Calculated properties

PBEsol gives La4N3H3 in P2/m a cell volume per atom of 17 Å³ per atom.

revPBE+D3(BJ) predicts that the (11-20) surface of AlH3 in R-3c (4.5 Å film) has an electron affinity (EA) of 3.4 eV.

r2SCAN gives a neutral As vacancy (VAs) (next to 4 Ga) in rhombohedral ordered Ga0.5Al0.5As in R3m (32-atom cell) a mean outward displacement of first-shell atoms from the defect site of -0.116 angstrom and a maximum host-atom displacement Δr_max of 0.382 angstrom.

PET-OMat-S (machine-learned potential) predicts that orthorhombic Mg2CdS3 in Cmc21 has a cell volume per atom of 24 Å³ per atom.

r2SCAN gives Cd substituting for Li in LiFeAs in P4/nmm (1 in 8) (remark: doubtful: it relaxed to a cell whose proportions differ from the given one's by over 8%) a N(E) within ~0.4 eV of EF of 0.420 states/eV per atom, a degree of spin polarisation around EF of -13.33 %, a total spin moment ms of the cell of 21.81 μB and a highest spin moment of any atom of 2.840 μB.

PBE predicts that orthorhombic Co2NiPtB2 in Fmm2 (remark: doubtful: the average over energy may be far from the value at the Fermi level itself, and can even change the other way) has a N(E) within ~0.4 eV of EF of 0.855 states/eV per atom and a degree of spin polarisation around EF of -32.34 %.

optB88-vdW predicts that the (100) facet of tetragonal Ag2CoSn in P4/nmm (4.1 Å film) (remark: doubtful: it includes the strain energy of another functional's geometry) has a surface energy γ of 1.1 J/m^2.

r²SCAN+rVV10 gives a two-dimensional crystal of monoclinic NiPS3 in C2/m (2 layers) (remark: not the ground state) an electron affinity (EA) of 4.9 eV.

rev-vdW-DF2 predicts that Sb replacing Ta (SbTa) in trigonal ZrTaTe4 in P-3m1 (1 in 4) has a unit cell dimension a of 3.923 angstrom, a cell length c of 13.19 angstrom, an average nearest-neighbor distance at the 6-coordinate dopant site of 2.962 angstrom and an atomic volume change ΔΩ/Ω0 of 4.548 %.

PBEsol gives B substituting for C in Si3C in R3m (6.25% B) a unit cell dimension a of 3.305 angstrom, a cell length c of 18.05 angstrom, an average nearest-neighbor distance at the 4-coordinate dopant site of 2.013 angstrom and an atomic volume change ΔΩ/Ω0 of 0.768 %.

SevenNet-l3i5 (machine-learned potential) gives cubic ordered Mn2RuSi0.75Ge0.25 in P-43m a formation enthalpy of -0.4 eV/atom.

HSE06@PBE predicts that cubic CaRbF3 has a calculated VBM–CBM gap of 8.5 eV. In experiments on CaRbF3 (Pm-3m), the band gap is 10.9 eV.